Computed values

We ran HSE06 on Ba₂La₄SO₇ (space group R3m, no. 160) (remark: doubtful: it includes the strain energy of another functional's geometry) and found that its energy of mixing from BaLa2O4 and BaLa2S4 in the Fd-3m structure is 29.39 meV/atom.
When Ba₂La₄S₇O (space group R3m, no. 160) is calculated with r2SCAN+D4 (remark: doubtful: it includes the strain energy of another functional's geometry), the energy of mixing from BaLa2O4 and BaLa2S4 in the Fd-3m structure is 23.69 meV/atom.